First-principles data

## orthorhombic InGa6P7 in Imm2, No. 44
DFT (PBEsol) results
enthalpy of formation: -0.37 eV atom⁻¹

## rhombohedral Mg2Pb3S3Se2 in R-3m, No. 166
DFT-LDA results
remark: doubtful: it includes the strain energy of another functional's geometry
enthalpy of formation: -0.88 eV atom⁻¹

## hexagonal MoCoP in P-62m, No. 189
TPSS results
remark: doubtful: it includes the strain energy of another functional's geometry
enthalpy of formation: -0.63 eV atom⁻¹

## monoclinic Au2In2Se3S in Pm, No. 6
PBEsol+D3(BJ) results
remark: doubtful: it relaxed to a cell whose proportions differ from the given one's by over 8%
enthalpy of formation: -0.27 eV atom⁻¹

## CaZr2TeO8 in Cmmm
MS-B86bl results
enthalpy of formation: -2.48 eV atom⁻¹

## tetragonal Au2GaBS4 in I-4, No. 82
r²SCAN+D4 results
enthalpy of formation: -0.36 eV atom⁻¹

## CaMoO4 in P2/c
GAM results
remark: doubtful: it includes the strain energy of another functional's geometry
enthalpy of formation: -2.18 eV atom⁻¹
observed: CaMoO4 (I41/a): formation enthalpy -1541.4 kJ/mol (single crystal, 298 K)

## monoclinic NaLiCa2AsP in Pm, No. 6, 2 + 2 superlattice
r2SCAN meta-GGA results
enthalpy of formation: -1.07 eV atom⁻¹

## tetragonal Mg2AgAlTe4 in I-42m, No. 121
DFT (PBEsol) results
enthalpy of formation: -0.55 eV atom⁻¹

## orthorhombic TaRuNiCu in Pmmm, No. 47
DFT-LDA results
enthalpy of formation: -0.22 eV atom⁻¹

## hexagonal BaAg2 in P6/mmm, No. 191
r²SCAN+SOC results
enthalpy of formation: -0.29 eV atom⁻¹

## tetragonal PtCu4 in I4/m, No. 87
r2SCAN meta-GGA results
enthalpy of formation: -0.11 eV atom⁻¹